r2SCAN predicts that the Gd4Al4O11(010) surface (Pm) (terminated by a half-occupied layer of Gd2O, with 2 O beneath) has an atom-projected moment m of the Gd atoms closest to the surface of 6.85 μ_B.
r2SCAN+rVV10 with HSE06 band edges gives N on the Se site (N_Se) in SrCaSe2 (P4/nmm) (multiplicity 2, Wyckoff letter c, fractional position 0.25, 0.25, 0.87) (remark: further charges may be stable) an unpaired electron number in the q = +2 state of 1, an unpaired electron number in the q = 0 state of 1 and an unpaired electron number in the q = -1 state of 0.00.
HSE06 predicts that Mn on the Al site (Mn_Al) in orthorhombic silver aluminum oxide (remark: further charges may be stable) has a donor level (+1/0) above Ev of 0.96 eV and a donor ionization energy (+1/0) of 1.42 eV.
r2SCAN gives a neutral Na vacancy in NaMgAs (P4/nmm) (Na-rich) a defect formation energy (no ionic relaxation) of 2.27 eV.
r2SCAN gives the Hf4CuP(100) surface (P4/mcc) (terminated by a half-occupied layer of Cu, with Hf beneath) a Δz of surface Cu (positive away from the slab center) of -0.07 angstrom.
r2SCAN gives a randomly mixed alloy of Nb1.5Ni1.5P (I-4) (remark: The cell didn't keep the structure that is given, since its atoms moved up to 1.6 Å from their sites, so its values are those of a distorted form) a formation energy from the elements of -0.5 eV/atom.
r2SCAN+rVV10 predicts that the CdBe4Te5(001) surface (I-4m2) (terminated by a half-occupied layer of Cd, with Te beneath) has an energy separation of unfilled surface states below the conduction-band bottom of 0.49 eV and an isotropic surface stress f (tensile positive) of -0.7 N/m.
r2SCAN predicts that the (102) surface of Bi2Cu2O2TeS (P4mm) (ending in Cu over O and S, from the bulk band edges) has an ionization potential (IP) of 4.3 eV.
PBE0 gives Sr on Hf's site in HfO2 (Pca21) a metastable acceptor ionization energy (0/-1) of 1.67 eV and a metastable double acceptor level (-1/-2) above Ev of 1.46 eV.
r2SCAN+U gives the (001) surface of BiCrO3 (Pnma) (ending in 2 O over O) a surface energy per unit area of 1.2 J m⁻².
HSE06 predicts that the (210) surface of rock-salt CrN (Fm-3m) (ending in CrN over CrN, from the bulk band edges) has an electron affinity (EA) of 3.3 eV.
r2SCAN predicts that Al on Zn's site next to Na on Zn's site in wurtzite ZnO (P63mc) (remark: a level of Na_Zn may be missing) has a binding energy (isolated defects minus complex) for Al_Zn⁺¹ + Na_Zn⁻¹ -> (Al_Zn-Na_Zn)⁰ of 0.58 eV.